Simulation summary

Crystal	Space group	Case	experimental value	Functional	Remark	Formation energy per atom [eV per atom]
scandium indium oxide (ScInO₃)	R32, #155	-	-	revPBE	doubtful: it includes the strain energy of another functional's geometry	-2.4
InBN₂	R3m, #160	-	-	MACE-MPA-0 (machine-learned potential)	-	0.1
ordered Mo₀.₅W₀.₅SeTe	P3m1, #156	-	-	rev-vdW-DF2	-	-0.4
Ba-Pt-Zn-Ga compound BaPtZnGa	R3m, #160	-	-	PBE	-	-0.6
gallium aluminum nitride (GaAl₂N₃)	Cm, #8	Cm site ordering, fraction of unlike pairs = 39%	-	MACE-MPA-0 (machine-learned potential)	-	-1.2
lead tin titanium oxide (Pb₃SnTi₂O₉)	P4/mmm, #123	-	-	MACE-MPA-0 (machine-learned potential)	-	-2.1
hafnium tantalum molybdenum carbide (HfTa₂MoC₄)	R3m, #160	-	-	MACE-MPA-0 (machine-learned potential)	-	-0.6
K₆FeSi₂O₈	P1̄, #2	-	-	PBE+U	-	-2.4
vanadium molybdenum nitride (VMoN₂)	P6₃/mmc, #194	-	-	AM05	doubtful: it includes the strain energy of another functional's geometry	-0.9
Fe2OSe	R-3m	-	-	vdW-DF	not the ground state	-0.5
Fe-W compound Fe₂W	P6₃/mmc, #194	-	-	PBE	doubtful: it includes the strain energy of another functional's geometry	0.0
fluorite HfO₂	-	-	HfO2 (monoclinic, P21/c): formation enthalpy = -1144.7 kJ/mol (298 K)	revPBE	doubtful: it includes the strain energy of another functional's geometry	-3.2
cadmium platinum fluoride (CdPtF₆)	R3̄, #148	-	-	PBE	-	-1.9
ordered MgS₀.₅Se₀.₅	P3m1, #156	-	-	PBEsol+SOC	doubtful: it includes the strain energy of another functional's geometry	-1.3
Fe-Co-Pd compound Fe₂CoPd₂	I4mm, #107	-	-	WC	doubtful: it includes the strain energy of another functional's geometry	0.0
Sn₂Ge₅C	P3m1, #156	-	-	MS2	-	0.3